DFT results

Within r2SCAN, CaZrGeO5 in C2/c is found to have a calculated minimum direct band gap of 4.54 eV.